Calculated properties

Compound, Space group, Case, Functional, Remark, Result
orthorhombic Sc5IrBi2 intermetallic, Pnma, -, r2SCAN, -, principal EFG component Vzz at the Ir site 13.6 ×10²¹ V/m²; quadrupole asymmetry parameter for iridium 0.96; magnitude of CQ(Ir) 269 MHz; highest pure quadrupole resonance frequency of iridium 154 MHz
trigonal lead neodymium indium chloride PbNdInCl6, P-31c, -, HSE06, 4f levels left out, computed electronic band gap Eg with SOC included 3.61 eV; computed lowest direct bandgap including spin-orbit interaction 3.61 eV
BaSrYNbO6, P-1, holes, HSE06+SOC, -, maximum PF/τ at 900 K 39 ×10¹⁰ W/(m K² s)
aluminum antimonide AlSb, -, "substitutional Mn on the Al site (Mn_Al), in the growth that favours it most", r2SCAN+rVV10 with HSE06 band edges, -, E_form at the VBM (q = 0) 1.22 eV
orthorhombic calcium iridium germanide CaIrGe2, Cmcm, 193Ir Mössbauer resonance, r2SCAN, -, Ir quadrupole splitting 1.71 mm/s; principal EFG component Vzz at the Ir site 10.0 ×10²¹ V/m²; quadrupole asymmetry parameter for iridium 0.82
orthorhombic Cu2GeS3, Imm2, -, r2SCAN, -, square root of the per-axis mean-square displacement (MSD) of Cu at 298 K 0.118 angstrom; square root of the per-axis mean-square displacement (MSD) of Ge at 298 K 0.086 angstrom; square root of the per-axis mean-square displacement (MSD) of S at 298 K 0.091 angstrom
AuSe, C2/c, -, r2SCAN, -, T_vis of a 10 nm film 38 %
Ir2AgZn9, P4/mmm, 193Ir Mössbauer spectrum, r2SCAN, -, Ir quadrupole splitting -0.19 mm/s
orthorhombic palladium platinum silicide PdPtSi, Pnma, -, r2SCAN, -, principal EFG component Vzz at the Pt site -4.55 ×10²¹ V/m²; quadrupole asymmetry parameter for platinum 0.22
rhombohedral Ba2BiO6Sb, R-3, "substitutional Pb on the Bi site (Pb_Bi), in the growth that favours it most", r2SCAN with HSE06 band edges, -, E_form at the VBM (q = +1) -0.96 eV; E_form at the VBM (q = 0) 0.13 eV; E_form at the VBM (q = -1) 1.00 eV
Tl2VIBr5, Imm2, -, HSE06, -, computed band gap Eg 1.08 eV
hexagonal yttrium copper tin sulfide Y3CuSnS7, P63, -, GW (G0W0@r2SCAN), -, computed minimum direct band gap 2.79 eV; computed electronic band gap Eg with SOC included 2.78 eV; computed lowest direct bandgap including spin-orbit interaction 2.78 eV